Task: estimate the BEEF-vdW result for the In5N2PAs2(11-20) surface (space group R3m) (7.9 Å film).
Answer: electron affinity 4.75 eV

Q: What does DFT-LDA give for a (001) film of BiF2Cl (about 14 Å thick (on the ordered crystal's own axes), with Br for the outermost F)?
A: The electron affinity is 4.88 eV.